Simulation summary

Formula, Space group, System, Theory, Remark, Result
SiSn, No. 8, -, GGA-PBE, -, mean density of states in a window of roughly ±0.2 eV centred on E_F 0.039 states/eV per atom
TaNb4C5, R-3m, +4.5% biaxial strain in the (0001) plane, GGA-PBE, "doubtful: the k-mesh, or the interpolation on it, may be too coarse", mean density of states in a window of roughly ±0.2 eV centred on E_F 0.415 states/eV per atom
TiCu, No. 187, at 7.5 GPa, GGA-PBEsol, -, mean density of states in a window of roughly ±0.2 eV centred on E_F 0.973 states/eV per atom; avg. Fermi velocity v_F 3.142 10⁵ m/s
ZrSi, No. 65, -, AM05, -, mean density of states in a window of roughly ±0.2 eV centred on E_F 0.486 states/eV per atom; avg. Fermi velocity v_F 4.335 10⁵ m/s